DFT results

Formula  Space group  Case  Method  Result
zinc blende BP  F4̄3m, No. 216  C substituting for B (C_B), net charge +1 e  PBEsol  carbon–phosphorus distance for the 4 closest phosphorus neighbors 1.92 Å; force constant k of the C–P stretch (4 nearest P atoms) 6.8 eV/Å²
zinc-blende InP  F-43m  C on In's site, neutral, 1 unpaired electron, C relaxed off the site  HSE06  C–P distance for the 3 nearest P atoms among the neighbors of C and of its initial site 1.86 Å; C–P stretching force constant for the 3 nearest P atoms among the neighbors of C and of its initial site 8.9 eV/Å²; C–P distance (4th nearest P among the neighbors of C and of its original site) 3.13 Å; C–P stretching force constant for the 4th nearest P among the neighbors of C and of its initial site 0.1 eV/Å²